DFT results

Within r²SCAN with semicore states, the 24 Ga atoms in InGaZnO₄ with an amorphous structure (quenched structure 7, no defects) (remark: such values missed their lab check; a learned potential made the glass) is found to have an avg. ⁷¹Ga QCC magnitude (C_Q, all sites) of 15.7 MHz, a ⁷¹Ga QCC C_Q (mean magnitude over the 15 atoms with oxygen coordination number 4) of 14.9 MHz and a ⁷¹Ga QCC C_Q (mean magnitude over the 8 atoms with oxygen coordination number 5) of 17.4 MHz.